First-principles data

| Formula | Symmetry | Case | Theory | Remark | Result |
|---|---|---|---|---|---|
| rearranged form of bare β-Ga2O3(010), then modified (O replaced by 2 F: 0.7 per nm²) | - | recoil ejection of GaF from the surface, kick along the outward normal to the group GaF as a whole with ligands that it shared with its neighbours, which has 3 Ga-O and 1 F-Ga bonds to the surface and whose Ga lies 0.53 Å below the highest atom, 1.37 nm² cell at 0 K, one trajectory after a recoil of 16.23 eV | r2SCAN molecular dynamics | - | largest displacement in the slab (as the GaF comes clear) 1.45 Å |
| ruthenium(0001) carrying a quarter monolayer of oxygen in hcp hollows, (2×2) | - | band of the W-F stretch of F bonded to W (one mode per cell) at the reacting site after the step WF6 → WF5* + F*, 1.0 nm² cell | GGA-PBEsol | such values missed their lab check in r2SCAN+rVV10; the product may have lower forms | harmonic wavenumber 650 cm-1 |
| (100)-oriented molybdenum with 2.5 × 10¹⁴ sulfur atoms/cm² added to its bare surface | - | recoil ejection of Mo from the surface, kick along the outward normal to the Mo atom, which has 9 Mo-Mo and 1 Mo-S bonds to the surface and lies 0.98 Å below the highest atom, 0.79 nm² cell at 0 K | r2SCAN molecular dynamics | this method missed its lab check on differences between elements' cohesive energies; from the kinematics of one elastic head-on hit from behind, so not a sputtering threshold | minimum He ion energy to give the threshold recoil 44.6 eV; minimum Ne ion energy to give the threshold recoil 11.9 eV; minimum Ar ion energy to give the threshold recoil 8.27 eV; minimum Kr ion energy to give the threshold recoil 6.89 eV; minimum Xe ion energy to give the threshold recoil 7.03 eV; minimum electron energy to give the threshold recoil 243 keV |
| ZrO2 (polar orthorhombic, No. 29) doped with Y on 6.25% of cation sites and Cl on 3.12% of anion sites | - | stress-free, one quasi-random Zr30Y2O62Cl2 cell | r2SCAN+rVV10 | - | mean Born effective charge of Y 3.99 e; mean Born effective charge of Zr 5.35 e; mean Born effective charge of O -2.68 e; mean Born effective charge of Cl -1.19 e |
| gaseous BClI | - | name: chloroiodoboron | binary-encounter-Bethe (BEB) theory on G0W0 levels//ωB97X-D3(BJ) | not checked against measurements | electron-impact ionization rate coefficient (Maxwellian electrons, kT = 2 eV) 4.6e-16 m³/s; electron-impact ionization rate coefficient (Maxwellian electrons, kT = 3 eV) 3.3e-15 m³/s; electron-impact ionization rate coefficient (Maxwellian electrons, kT = 5 eV) 1.9e-14 m³/s; electron-impact ionization rate coefficient (Maxwellian electrons, kT = 10 eV) 8.8e-14 m³/s |
| aqueous Si-Ge scission with F⁻ as the etching species (SiH2(GeH3)-GeH3 cluster for SiGe) | - | 2 further explicit waters, etchant at 1 mol/L, associative path | ωB97M-V/SMD//B3LYP-D4 | this method missed its lab check; the change with temperature is unreliable; ωB97M-V's barriers for Ge and SiGe are far above those from measured etch rates | Gibbs energy barrier at 80 °C (largest rise from the reactants or any minimum reached first) 72.2 kJ/mol; log10 of the Eyring rate per bond in s⁻¹ (80 °C, 1 mol/L of etchant) 2.2 |
| alpha-gallium nitride | - | zinc–beryllium complex (Zn_Ga–Be_i), charge +1, atom: N with 1 Be at 1.66 Å, 3 Ga at 1.99 to 2.04 Å and 1 Zn at 2.16 Å, 1.7 Å from the defect | PBEsol ΔSCF on r2SCAN geometries | such values missed their lab check | core-level N 1s binding-energy shift (relative to the perfect crystal) 0.65 eV |
| CuAu-ordered Ga0.5Al0.5As | - | manganese interstitial defect (Mn_i), an ordered alloy | r2SCAN with HSE06 band edges | a lower state may be missing | zero phonon line (hole capture at charge +1) 1.07 eV; relaxation energy (hole capture at charge +1) 0.60 eV; mean phonon energy (hole capture at charge +1) 22 meV; lower bound on the Huang Rhys factor (hole capture at charge +1) 27.6; classical barrier to nonradiative capture (hole capture at charge +1) 0.09 eV; emission width at 300 K (hole capture at charge +1) 0.43 eV |
| Nb6 cluster adsorbed on monolayer MoSe2 | - | lowest form found, unreacted with the surface | rev-vdW-DF2 | the same calculation in r2SCAN+rVV10 missed its lab check; rests on an intact structure that is metastable against reacting with the surface | energy to split into adsorbed clusters of 4 and 2 atoms 4.73 eV |
| transition state for the gas-phase protolysis reaction SiCl3F + HCl → SiCl4 + HF | - | singlet path | ωB97X-D3(BJ) | - | magnitude of the imaginary frequency 745 cm-1; total Hirshfeld charge on the first reactant's atoms -0.13 e |
| reaction SiH3N(CH3)2* → N(CH3)2* + SiH3* on Si-terminated IrSi(011) (axes b < a < c) precovered with 5.1 F per nm² | - | 1.57 nm² cell | RPBE//rev-vdW-DF2 | the surface itself rearranges; any barrier to entering the layer is left out; only an estimate, as no saddle converged | energy of the transition state relative to the gas-phase reactant 1.10 eV |
| tetragonal hafnium silicate | I41/amd, tetragonal | aluminum–aluminum complex (Al_Si–Al_Si), charge -1, spin 1/2, about Cs symmetry, nucleus: O with 1 Si at 1.63 Å and 2 Hf at 2.11 to 2.30 Å, 2.79 Å from the atom with the most spin, mean of 2 alike | r2SCAN on HSE06 geometries | this charge is never the stable one | quadrupole coupling eQVzz/h of ¹⁷O 2.54 MHz; net spin on the atom (in its Voronoi cell) 0.034 electrons |